First-principles data

- In-Ga-O in the amorphous phase (In:Ga at. ratio 2:1), In atom (neighbours O at 2.09, 2.10, 2.12, 2.17 and 2.25 Å; nearest metal Ga at 3.03 Å; 2.55 Å from the defect) at an O vacancy (charge +2; the missing O was bonded to 3 In; nearest metals In at 2.3 Å, In at 2.6 Å, Ga at 2.9 Å, In at 3.3 Å and Ga at 3.4 Å): LAK ΔSCF on r²SCAN geometries (remark: not checked against measurements; a learned potential made the glass; without the cell's charged background, about 0.2 eV higher per unit of positive charge) core-level In 3d binding-energy shift (relative to its element's mean in the defect-free film) 0.23 eV
- the reaction Ta(CH3O)(NH2)* → Ta(NH2)* + CH3O* on N-terminated ε-TaN(10-11): rev-vdW-DF2 (remark: this method missed its lab check) activation barrier from the adsorbed reactant 0.99 eV
- sphalerite (ZnS), (Si_Zn–v_Zn) defect complex, in the lowest-energy configuration along its migration path: DFT (r2SCAN) (remark: not checked against measurements) lowest principal value of the elastic dipole (positive if it expands the crystal) (charge 0) -4.9 eV, middle principal value of the elastic dipole (positive if it expands the crystal) (charge 0) -4.8 eV, highest principal value of the elastic dipole (positive if it expands the crystal) (charge 0) -3.2 eV
- Zn₀.₆₇Mg₀.₃₃O in the flat-layer P6_3/mmc-type hexagonal structure (planarity imposed), 16.7% of cation sites occupied by Ca, fully relaxed, single Zn₂₄Mg₁₆Ca₈O₄₈ SQS: HSE06 on r²SCAN+rVV10 geometries (remark: this method missed its lab check) calculated band gap (counting any defect levels) 3.38 eV
- monoclinic HfO2 (P21/c), S on O's site next to interstitial H, on the O site with 3 Hf neighbours at a mean 2.08 Å, net spin 0 μB at charge +1 and 1 μB at charge 0: DD-r²SCAN (remark: one charge is never the lowest (negative U); the host also self-traps holes; such values missed their lab check) emission width at 0 K (hole capture at charge 0) 0.53 eV
- AlAs, Fᵢ center, defect charge -1, conc. 1E20 cm-3, temp. 300 K, relaxation-time approx., w/o free-carrier scattering: HSE06 (partly with r²SCAN force constants) + T-matrix and Boltzmann transport (remark: the same calculation in r2SCAN missed its lab check on dopants that give free carriers; the defect's scattering is probably a little low) phonon frequency (below which 50% of the heat is carried) 1.7 THz, phonon mean free path (below which 50% of the heat is carried) 410 nm
- Ga-Zn-O in the amorphous phase (Ga:Zn at. ratio 1:1), O atom (bonded to 1 Ga and 3 Zn; to 1 Ga and 2 Zn without the defect; 2.63 Å from the defect) at interstitial H (charge -1; as a hydroxyl; nearest metals Zn at 2.2 Å, Zn at 2.3 Å, Ga at 2.4 Å, Ga at 2.5 Å and Zn at 2.6 Å): DFT (r2SCAN) (remark: such values missed their lab check; a learned potential made the glass; metals trap two of the electrons; includes a lasting rearrangement of the glass) quadrupole coupling C_Q of ¹⁷O 2.61 MHz, field-gradient asymmetry η 0.67
- a-Ga₂O₃, O atom (bonded to 3 Ga at 1.88 to 1.92 Å), non-defective cell, melt-quench realization 7: DFT (r2SCAN) (remark: such values missed their lab check; a learned potential made the glass) quadrupole coupling C_Q of ¹⁷O 6.39 MHz, field-gradient asymmetry η 0.32
- single Pt atom adsorbed on clean RuAl(110): RPBE (remark: the same calculation in r2SCAN+rVV10 missed its lab check on barriers) hopping diffusion barrier in the easiest direction 0.519 eV
- cubic Mg₃CdTe₄ (P4̄3m), P_Cd center, chemically ordered alloy: hybrid DFT (HSE06) distance from the P atom to its nearest neighbour, Te (charge +2) 2.61 Å, displacement of the P atom from the lattice site (charge +2) 0.01 Å, distance from the P atom to its nearest neighbour, Te (charge +1) 2.70 Å, displacement of the P atom from the lattice site (charge +1) 0.01 Å, distance from the P atom to its nearest neighbour, Te (charge 0) 2.69 Å, displacement of the P atom from the lattice site (charge 0) 0.58 Å
- amorphous multicomponent oxide with In, Ga and Zn cations in a mole ratio of 3:1:2, O atom (neighbours Zn at 1.98 Å (which has 4 O), Zn at 2.08 Å (4 O), In at 2.14 Å (3 O), In at 2.21 Å (6 O); 3.0 Å from the defect) at an O vacancy holding one H (charge 0; as H on metal; the missing O was bonded to 2 In and 1 Ga; nearest metals Ga at 1.8 Å, In at 2.4 Å, In at 2.5 Å, Ga at 3.1 Å and Zn at 3.2 Å): LAK on r²SCAN geometries (remark: a learned potential made the glass; it may ionize in a larger cell; this form is never the stable one in HSE06) net s spin on the atom (in its PAW sphere) 0.004 electrons, net p spin on the atom (in its PAW sphere) 0.046 electrons
- orthorhombic ZrSi₂ (Cmcm), In impurity, rich limits from the elemental reference phases or the onset of spontaneous vacancy formation, neglecting secondary compound phases: DFT (r2SCAN) (remark: not checked against measurements) equilibrium activation energy of diffusion as an interstitial, from its most stable site (Zr-rich) 5.79 eV, equilibrium activation energy of diffusion as an interstitial, from its most stable site (Si-rich) 5.00 eV
- the reaction Ir(C2H4)(Cp)* → Ir(Cp)* + C2H4* on Ir(111): harmonic transition-state theory on rev-vdW-DF2 (remark: this method missed its lab check on barriers; an adsorbate's ring lies on the surface, and has nearly left its metal; the barrier may be far too high, as the path may not begin at the reactant's lowest pose) log10 of the forward rate constant in s⁻¹ (200 °C) 3.3, log10 of the forward rate constant in s⁻¹ (300 °C) 5.2, log10 of the forward rate constant in s⁻¹ (400 °C) 6.5
- amorphous Ga-Zn oxide (Ga:Zn = 5:1), O atom (bonded to 3 Ga; 3.53 Å from the defect) at an O vacancy (charge 0; the missing O was bonded to 2 Ga and 1 Zn; nearest metals Zn at 1.6 Å, Ga at 1.7 Å, Ga at 1.7 Å, Ga at 3.2 Å and Ga at 3.7 Å): DFT (r2SCAN) (remark: not checked against measurements; a learned potential made the glass; with the core hole its sign may differ) initial-state O 1s binding-energy shift (relative to its element's mean in the defect-free film) -0.21 eV, initial-state O 1s binding-energy shift (relative to the same atom without the defect) 0.13 eV
- cubic Al₄Sb₃As (P4̄3m), Fe_Al center, chemically ordered alloy: r²SCAN+rVV10 with HSE06 band edges (remark: this method missed its lab check) highest stable charge 0.00 e, lowest stable charge -1 e
- hydroxylated m-ZrO₂(1̄11) at a bridging OH coverage of 4.5 nm⁻², surface Zr atom (bonded to 7 O; 1.6 Å below the adsorbate-free surface's top heavy atom) beside intact adsorbed acetone, 0.75 nm⁻² coverage: PBEsol ΔSCF on r²SCAN+rVV10 geometries (remark: its lab check passed, but had no case like this; a bond of the surface opens; less sure for a transition metal in a compound) core-level Zr 3d5/2 binding-energy shift (relative to the substrate's own line) -0.23 eV
- HfZrO₄ (Pc), Au_Hf center, polar orthorhombic phase, Hf and Zr in alternate (001) planes, charge 0, spin 1/2, about C1 symmetry, nucleus: Zr with 7 O at 2.02 to 2.26 Å, 2.13 Å from the atom with the most spin: r²SCAN on HSE06 geometries net spin on the atom (in its Voronoi cell) -0.006 electrons
- amorphous multicomponent oxide with In, Ga and Zn cations in a mole ratio of 1:4:1, Ga atom (bonded to 4 O; to 5 O without the defect; 2.79 Å from the defect) at interstitial H (charge -1; as a hydroxyl; nearest metals Ga at 2.2 Å, Ga at 2.7 Å, Ga at 2.7 Å, Ga at 2.8 Å and In at 3.0 Å): DFT (r2SCAN) (remark: not checked against measurements; a learned potential made the glass; metals trap two of the electrons, and in HSE06 such forms are almost never as stable as charge +1; includes a lasting rearrangement of the glass; without the cell's charged background, about 0.2 eV higher per unit of positive charge; with the core hole its sign may differ) initial-state Ga 1s binding-energy shift (relative to its element's mean in the defect-free film) -0.07 eV, initial-state Ga 1s binding-energy shift (relative to the same atom without the defect) 0.07 eV
- GeSe₂ (amorphous), one H2O molecule: r²SCAN on r²SCAN+rVV10 geometries (remark: not checked against measurements; a learned potential made the glass; in some cells a lower path may be missing, or the top is approximate, as no saddle converged, or one of the path's saddles is unconfirmed, so the barrier may be too low) barrier to permeation (highest point of the easiest path through the glass, relative to the free gas, median over 5 cells) 0.21 eV, barrier to diffusion (highest point of the easiest path through the glass, relative to the lowest site, median over 5 cells) 0.58 eV
- diffusion of F toward the bulk at the Al-terminated θ-CuAl₂(001) surface, 5.5 fluorine adatoms per square nanometer (4 per cell), all left on the surface but the most weakly bound, which moves from its best surface site to its best buried site no deeper than 2.15 Å: RPBE + harmonic transition-state theory on rescaled rev-vdW-DF2 geometries and vibrations (remark: not checked against measurements; the saddle leads to a state with another adatom moved) log10 of the rate constant in s⁻¹ (200 °C) -8.1, log10 of the rate constant in s⁻¹ (300 °C) -4.5, log10 of the rate constant in s⁻¹ (400 °C) -2.0
- α-Al₂O₃ (R3̄c), (Zn_Al–Hᵢ) defect complex, net magnetization 1 μB (q = +1), 0 μB (q = 0): DFT (r2SCAN) (remark: such energies were too low in their lab check) vertical emission energy if radiative (electron capture at charge +1) 6.20 eV, vertical photoionization energy (hole release from charge +1) 0.95 eV
- cubic Al₂Sc (Fd3̄m), self-supporting film (orientation (111), thickness 2.84 nm), 25 atomic layers thick, Al surface and Sc subsurface layers on each side, 1.64 Å apart before relaxation: RPBE on rescaled r²SCAN geometries density of states at the Fermi level 0.569 states/(eV atom)
- aqueous Si-O scission with HF₂⁻ as the etching species (Si(OSiH₃)F₂-OSiH₃ cluster for SiO₂), plus 4 explicit H2O, etchant conc. 1 M, proceeding associatively: PBE0-D3(BJ)/SMD//B3LYP-D4 (remark: this method missed its lab check) Gibbs energy of the reactant complex relative to the separated reactants (25 °C) 32.8 kJ/mol, Gibbs energy of the first intermediate relative to the separated reactants (adduct, 25 °C) 4.6 kJ/mol, Gibbs energy of the second transition state relative to the separated reactants (Si-F forms and H transfer, 25 °C) 32.6 kJ/mol, Gibbs energy of the second intermediate relative to the separated reactants (adduct, 25 °C) 6.7 kJ/mol, Gibbs energy of the third intermediate relative to the separated reactants (adduct, 25 °C) 3.3 kJ/mol, Gibbs energy of the fourth transition state relative to the separated reactants (Si-O breaks, 25 °C) 22.5 kJ/mol
- interfacial diffusion of Ti at the Mo(110)/β-Si₃N₄(0001) coincidence interface, lattices matched 15:2 by surface cells, in-plane rotation 19.5°, Si₃N₄ lattice strained to fit by 3.6% and 1.5%: DFT (PBEsol) (remark: the same calculation in r2SCAN missed its lab check; an idealized interface) energy of the substitutional Ti above the most stable state of Ti there 0.00 eV, energy of the pair of substitutional Ti and a vacancy on Mo sites above the most stable state of Ti there 0.94 eV, energy of the Ti interstitial or interstitialcy above the most stable state of Ti there 0.40 eV
- SiF₃-Si(GeH₃)₃ SiGe cluster model with its Si-Si bond oxidized by peroxyacetic acid in aqueous solution, stepwise oxidative pathway, 1 M etchant, 3 added explicit waters: ωB97M-V/SMD//B3LYP-D4 (remark: this method missed its lab check) gas-phase electronic part of the Gibbs energy barrier at 25 °C 27.6 kJ/mol, continuum solvation part of the Gibbs energy barrier at 25 °C -40.2 kJ/mol, zero-point part of the Gibbs energy barrier at 25 °C 1.9 kJ/mol, thermal enthalpy part of the Gibbs energy barrier at 25 °C 0.0 kJ/mol, entropic (-TΔS) part of the Gibbs energy barrier at 25 °C 58.7 kJ/mol
- wurtzite BeO, Znᵢ diffusion, path: the lowest for long-range travel within one plane, charge 0: DFT (r2SCAN) (remark: a rival form or path lies close; not checked against measurements) migration barrier at a hydrostatic volume change of -1.5% 1.379 eV, migration barrier at a hydrostatic volume change of +1.5% 1.303 eV, migration barrier at +2% biaxial strain in the (001) plane 1.420 eV, migration barrier at -1% strain under uniaxial stress along [100] in the most favourable orientation 1.325 eV, migration barrier at +1% strain under uniaxial stress along [100] in the most favourable orientation 1.350 eV
- cubic Y2O3 (Ia-3), F on O's site next to N on O's site, charge +1, spin 1/2, about C1 symmetry, nucleus: Y with 5 O at 2.21 to 2.32 Å and 1 N at 2.48 Å, 2.48 Å from the atom with the most spin: PBEsol on HSE06 geometries (remark: the isotropic part lacks core polarization) isotropic ⁸⁹Y hyperfine coupling a -10.6 MHz, axial ⁸⁹Y hyperfine coupling b (A∥ = a + 2b) -6.49 MHz
- hexagonal TaSi₂ (P6₂22), Nᵢ diffusion, fast-diffusion direction, parallel to the (001) plane: RPBE + harmonic transition-state theory on rescaled r²SCAN geometries and vibrations (remark: not checked against measurements; a lower path may have been missed) log10 of the diffusivity in m²/s (100 °C) -16.2, log10 of the diffusivity in m²/s (400 °C) -11.9, log10 of the diffusivity in m²/s (800 °C) -9.9, activation energy of diffusion (Arrhenius slope at 400 °C) 0.73 eV, log10 of the diffusion prefactor D0 in m²/s (400 °C) -6.4
- InMe3 adsorbed on Si(111), with one OH on each top Si atom, coverage 0.87 per nm², intact: r²SCAN+rVV10 (remark: not checked against measurements; an idealized termination; at best metastable, as a reacted form is lower in r2SCAN+rVV10) adsorption energy (negative if bound) -0.82 eV
- 4H-SiC, Ta_C center, 4H, C(k) site, q = +3, off-center Ta (vacancy-interstitial-like), no phonon-carrier scattering, orientational average: HSE06 (partly with r²SCAN force constants) + T-matrix and Boltzmann transport (remark: the same calculation in r2SCAN missed its lab check on dopants that give free carriers; the defect's scattering is probably a little low; from a small supercell, whose images affect the defect strongly) lattice thermal conductivity at 300 K (1e17 defects/cm³) 461 W/(m K), lattice thermal conductivity at 300 K (1e18 defects/cm³) 404 W/(m K), lattice thermal conductivity at 300 K (1e19 defects/cm³) 255 W/(m K), lattice thermal conductivity at 300 K (1e20 defects/cm³) 96.3 W/(m K)
- SiO₂(101) (α-cristobalite, 4.9 single silanols/nm²), band of the antisymmetric Si-Cl stretch of Cl bonded to Si (2 modes per cell) at the reacting site after the step O-SiMe3* + SiCl4 → O-SiCl3* + SiMe3Cl (earlier: SiMe3(NMe2) binds at O-H and loses NMe2 as HNMe2), cell covering 1.6 square nanometres: DFT (PBEsol) (remark: the product may have lower forms) mean length of the stretching bonds 2.031 Å
- cubic RhSi (P2₁3), freestanding NW (wire axis ∥ [111], D = 1.3 nm), 84 atoms per unit cell, composition Rh₄₂Si₄₂, T = 300 K, transport along the wire axis: PBEsol on rescaled r²SCAN geometries (remark: not checked against measurements; partly reconstructed from the ideal cut) ballistic conductance 1.97 G₀, ballistic conductance per cross-sectional area 0.115 ×10¹⁵ S/m², ratio to the bulk's ballistic conductance per area 1.12, ratio to the bulk's conductivity (at the same constant relaxation time) 0.372